Calculated properties

| crystal | symmetry | functional | magnetic moment [μB per atom] |
|---|---|---|---|
| V3SSe5 | Cm | r²SCAN+D3(BJ) | 0.33 |
| CoPd4Zn | P4/mmm | HISS | 0.48 |